{"compound": "alpha-RuP4", "space_group": "P21/c", "system": "(010) surface, 4.7 Å film", "method": "HSEsol", "theoretical band gap [eV]": 0.95, "measured": "bulk RuP4 (r, CdP4 type, P21/c): band gap 0.38 eV (powder, 300 to 500 K, thermal gap, twice the resistivity activation energy, resistivity vs temperature)"}
{"compound": "SnGe11", "space_group": "C2", "system": "indium on the germanium site (site 4 of 6), 1 in 22", "method": "SevenNet-l3i5 (machine-learned potential)", "substitution energy [eV]": 0.13}
{"compound": "YAl3O6", "space_group": "C2/c", "method": "WC", "remark": "doubtful: it includes the strain energy of another functional's geometry", "formation energy [eV per atom]": -3.21}
{"compound": "Sc2AlSi2(100) surface", "space_group": "P4/mbm", "system": "16.4 Å film", "method": "LDA", "remark": "doubtful: it includes the strain energy of another functional's geometry", "surface energy [J/m²]": 1.74}
{"compound": "VSnSe4", "space_group": "C2/m", "system": "sheet, 2 layers", "method": "r2SCAN+D3(BJ)", "net magnetic moment [μB per atom]": 0.18}
{"compound": "FeCo2Ga", "space_group": "Fm-3m", "system": "Rh substituting for Fe, 1 in 8", "method": "LDA", "remark": "doubtful: it includes the strain energy of another functional's geometry", "substitution energy [eV]": 0.60}
{"compound": "RuRhNi2Al4", "space_group": "P4/mmm", "system": "cobalt on the ruthenium site, 1 in 4", "method": "r²SCAN", "substitution energy [eV]": 0.51}
{"compound": "KCrC4H4O10", "space_group": "C2/m", "system": "neutral chromium interstitial, 40-atom cell", "method": "PBEsol+DMFT", "largest lasting moment of a d shell in the paramagnet [μB]": 3.563, "largest instantaneous moment of a d shell [μB]": 3.686}
{"compound": "BaAuBiSe3", "space_group": "P21/m", "method": "r²SCAN", "theoretical band gap [eV]": 0.94}
{"compound": "PtPdNi2(11-20) surface", "space_group": "R3m", "system": "8.0 Å film", "method": "SevenNet-0 (machine-learned potential)", "surface energy [J/m²]": 1.83}
{"compound": "NaIBr2", "space_group": "P63/mmc", "system": "tellurium on the bromine site, 1 in 16", "method": "r2SCAN+D3(BJ)-ATM", "net spin moment of the cell [μB]": 1, "largest spin moment on one atom [μB]": 0.322}
{"compound": "MnPd5As", "space_group": "P4/mmm", "system": "Ge substituting for As, 1 in 4", "method": "PBEsol", "substitution energy [eV]": -0.16}
{"compound": "lead polonide(001) surface", "space_group": "Fm-3m", "system": "6.6 Å film", "method": "r²SCAN", "surface energy [J/m²]": 0.14}
{"compound": "ditantalum silicide", "space_group": "I4/mcm", "system": "tin on the silicon site, 1 in 8", "method": "PBEsol", "substitution energy [eV]": 3.01}
{"compound": "IrNiSn4", "space_group": "P4/mmm", "system": "(101) surface, 3.6 Å film", "method": "vdW-DF-C09", "remark": "doubtful", "density of states within about 0.2 eV of the Fermi level [states/eV per atom]": 0.674}
{"compound": "HfNiP", "space_group": "Pnma", "system": "neutral nickel vacancy, 24-atom cell", "method": "r²SCAN", "density of states within about 0.4 eV of the Fermi level [states/eV per atom]": 0.446}
{"compound": "ZrPtSi", "space_group": "Pnma", "method": "r²SCAN", "theoretical gap between filled and empty levels [eV]": 0.000}
{"compound": "La4AgZn2Al", "space_group": "R-3m", "method": "HSE06", "density of states within about 0.2 eV of the Fermi level [states/eV per atom]": 0.803}
{"compound": "PtS2", "space_group": "R-3m", "system": "sheet, 1 layer", "method": "LDA", "mean electron effective mass [electron masses]": 0.36}
{"compound": "Sc4PdAg3", "space_group": "P4/mmm", "system": "neutral silver antisite on the scandium site (8-fold site), 32-atom cell", "method": "HSE12s", "density of states within about 0.4 eV of the Fermi level [states/eV per atom]": 0.611}
{"compound": "CaFeCoC2(100) surface", "space_group": "I-4m2", "system": "6.8 Å film", "method": "PBEsol", "ionization potential [eV]": 4.42}
{"compound": "BaTeSe2", "space_group": "C2/c", "system": "neutral barium vacancy, 32-atom cell, from the pure elements", "method": "r²SCAN", "formation energy [eV]": 6.09}
{"compound": "calcium iridate(0001) surface", "space_group": "R-3", "system": "14.5 Å film", "method": "r²SCAN", "net magnetic moment [μB per atom]": 0.20}
{"compound": "HfRhSi", "system": "slab model of the (100) surface, about 13 Å thick", "method": "PBEsol", "work function [eV]": 3.21}